Task: estimate the GGA-PBEsol result for the point defect Zr_i^{0} in HZO (HfZrO4) in P-4m2 (supercell size: 24 atoms).
Answer: calculated largest gap near E_F 2.065 eV and calculated electronic gap between occupied and empty levels 0.875 eV

Q: What does DFT-LDA give for the (11-20) surface of wurtzite InSb in P63mc (9.4 Å film)?
A: The calculated band gap E_g is 0.9 eV.
In the lab, bulk InSb (cubic, F-43m) shows a band gap of 0.18 eV (300 K).

Task: estimate the rSCAN result for Ag in Im-3m (remark: doubtful).
Answer: mean density of states in a window of roughly ±0.4 eV centred on E_F 0.262 states/eV per atom

Q: What does PBE+D3(BJ) give for the (0001) surface of hexagonal diamond Sn in P63/mmc (11.3 Å film, hydrogen-capped) (remark: doubtful: it includes the strain energy of another functional's geometry)?
A: The surface energy referenced to the bulk and molecular H2 is 0.491 J/m^2.

Task: estimate the r2SCAN+rVV10 result for the point defect Ta_W (site 2 of 2) in NbW2ReS8 in Pmm2 (substituted fraction x = 1/4) (remark: doubtful: it includes the strain energy of another functional's geometry).
Answer: substitution energy -0.9 eV

Q: What does vdW-DF-C09 give for chalcopyrite CaGeN2?
A: The calculated band gap E_g is 2.6 eV.

Q: What does GGA-PBE give for Nb3MoN4 in Pmm2?
A: The mean density of states in a window of roughly ±0.4 eV centred on E_F is 0.254 states/eV per atom.

Task: estimate the GGA-PBEsol result for a (1 0 0) slab of MgCd4SSe4 in Imm2 (8.5 Å slab).
Answer: ionisation energy 5.8 eV

Q: What does HSE06+D3(BJ) give for a (111)-oriented slab of silver(I) oxide (Ag2O) (approx. thickness 11 Å, Se instead of the outermost O)?
A: The calculated band gap E_g is 1.8 eV.

Q: What does r²SCAN give for SrCa3Zn2N4 in Amm2 (remark: doubtful)?
A: The hole effective mass (harmonic mean over directions) is 0.802 m₀.

Task: estimate the MACE-MPA-0 (machine-learned potential) result for a (1 1 0) slab of thortveitite-type magnesium pyroarsenate (10.4 Å slab) (remark: doubtful: the cells may differ in a second way, such as a distortion that only some of them made, so their differences needn't come from the stated change).
Answer: E_surf 0.4 J/m^2

Task: estimate the PBEsol+D3(BJ) result for the (0001) surface of Au2Ag in P-3m1 (21.1 Å film).
Answer: workfunction 5.1 eV

Task: estimate the rSCAN result for a (11-20) slab of AgAuSSe in R3m (4.0 Å slab).
Answer: workfunction 5.9 eV

Task: estimate the PET-OMat-S+D3(BJ) (machine-learned potential) result for a neutral Sc-on-Cd antisite in CdSc2O4 in Fd-3m (28-atom cell, from the pure elements).
Answer: defect formation enthalpy ΔH_f -4.2 eV

Q: What does GGA-PBE give for the point defect Pb_Ca in Ca2NiH4 in Cmmm (substituted fraction x = 1/8)?
A: The mean density of states in a window of roughly ±0.4 eV centred on E_F is 0.286 states/eV per atom.

Q: What does GGA-PBEsol give for a (10-10) slab of ScHf5 in P-62m (4.8 Å slab)?
A: The mean nearest-neighbour distance is 2.941 Å, the z_max − z_min of the slab's atomic positions is 2.933 Å and the minimum distance between any two atoms is 2.915 Å.